Computed values

According to DFT-PBEsol, neutral V(Sr) (site 2 of 2) in strontium hafnium aluminum oxide (Sr3HfAl2O9) (P-3m1) (45-atom simulation cell, with respect to the elemental phases) has an E_f of 9.11 eV.
According to r2SCAN+SOC, neutral F(i) in cesium palladium fluoride (CsPd2F5) (C2/m) (32-atom simulation cell, with respect to the elemental phases) (remark: doubtful: it includes the strain energy of another functional's geometry) has an E_f of -1.44 eV.
According to r2SCAN+SOC, a neutral B vacancy in Ti2TaB6 (P-31m) (27-atom cell, from the pure elements) has an E_f of 1.80 eV.
At the rVV10 level, neutral V(Se) (site 2 of 8) in indium gallium selenide (In3GaSe4) (P1) (32-atom simulation cell, with respect to the elemental phases) shows an E_f of 2.00 eV.
At the DFT-r2SCAN level, a neutral Si vacancy (site 1 of 4) in Sn5Ge3Si4 (P3m1) (36-atom cell, from the pure elements) (remark: doubtful: a label or description may not fit the structure that was computed) shows an E_f of 0.35 eV.
According to rMS-RPBEl, neutral W(i) in tantalum niobium tungsten carbide (Ta2NbWC2) (P3m1) (24-atom simulation cell, with respect to the elemental phases) (remark: doubtful: it includes the strain energy of another functional's geometry) has an E_f of 8.52 eV.
At the DFT-PBEsol level, neutral V(Rb) (10-fold site) in Rb5AuO2Po (P4/mmm) (36-atom simulation cell, with respect to the elemental phases) shows an E_f of 1.92 eV.
At the PET-MAD-S 1.6 (machine-learned potential) level, neutral V(In) in In-Sn compound In3Sn (Pm-3m) (In-rich limit, 32-atom supercell) shows an E_f of 0.16 eV.
According to PBEsol+D3(BJ), neutral V(La) in hexagonal LaH3O3 (28-atom simulation cell, with respect to the elemental phases) (remark: doubtful: it includes the strain energy of another functional's geometry) has an E_f of 14.32 eV.
According to PET-OMat-S (machine-learned potential), neutral Pt(Ta) in Ta-Mo-Co-Pt compound TaMoCo4Pt2 (Amm2) (32-atom simulation cell, with respect to the elemental phases) has an E_f of 2.09 eV.
According to r2SCAN+rVV10, neutral Cu(Ni) in Sc-Ni-Cu compound ScNi4Cu (F-43m) (24-atom simulation cell, with respect to the elemental phases) (remark: doubtful: it includes the strain energy of another functional's geometry) has an E_f of 0.08 eV.
According to DFT-r2SCAN, neutral V(Hf) (site 4 of 6) in Hf6NbC4N3 (Cm) (42-atom simulation cell, with respect to the elemental phases) has an E_f of 8.46 eV.
According to HSE06+D3(BJ), neutral O(i) in Hf5SSe9 (P3m1) (45-atom simulation cell, with respect to the elemental phases) (remark: doubtful: it includes the strain energy of another functional's geometry) has an E_f of -1.74 eV.
At the DFT-HSE06 level, a neutral Sn vacancy in Pt9CuSn2 (P4/mmm) (24-atom cell, from the pure elements) (remark: doubtful: it includes the strain energy of another functional's geometry) shows an E_f of 3.28 eV.
At the DFT-PBEsol level, neutral O(i) in Fe-Pd compound FePd8 (I4/mmm) (Fe-rich limit, 27-atom supercell) shows an E_f of 0.98 eV.
According to DFT-r2SCAN, a neutral Sb-on-In antisite in Ni6In2BiSb (P-6m2) (30-atom cell, from the pure elements) has an E_f of -0.24 eV.
At the DFT-HSE06 level, neutral La(i) in La4BiAsSe2 (P2/m) (32-atom simulation cell, with respect to the elemental phases) (remark: doubtful: it includes the strain energy of another functional's geometry) shows an E_f of 3.53 eV.
At the DFT-r2SCAN level, neutral V(Si) (8-fold site) in niobium nickel silicide (NbNiSi2) (P4/nmm) (32-atom simulation cell, with respect to the elemental phases) (remark: doubtful) shows an E_f of 2.43 eV.
According to optB86b-vdW, a neutral La vacancy in MgLaPd2 (R-3m) (64-atom cell, from the pure elements) (remark: doubtful: it includes the strain energy of another functional's geometry) has an E_f of 4.01 eV.
At the DFT-PBEsol level, neutral Si(Ti) (site 1 of 3) in Ti3SiO8 (Pm) (24-atom simulation cell, with respect to the elemental phases) shows an E_f of 1.12 eV.
According to DFT-HSE06, neutral S(i) in copper bismuth hafnium sulfide (CuBiHfS4) (Imma) (28-atom simulation cell, with respect to the elemental phases) (remark: doubtful: it includes the strain energy of another functional's geometry) has an E_f of 1.51 eV.
At the rMS-RPBEl level, a neutral Mg vacancy (next to 10 Mg and 2 Y) in Mg14YSn (P-6m2) (32-atom cell, from the pure elements) (remark: doubtful: it includes the strain energy of another functional's geometry) shows an E_f of 1.17 eV.
According to r2SCAN+rVV10, a neutral Sb interstitial in Ga8P2As3Sb3 (P3m1) (48-atom cell, from the pure elements) (remark: doubtful: the cell, or its vacuum, may be too small for this result) has an E_f of 3.59 eV.
At the r2SCAN+rVV10 level, a neutral Mo vacancy (site 1 of 3) in TaMo3Se4Te4 (Cm) (24-atom cell, from the pure elements) shows an E_f of 3.78 eV.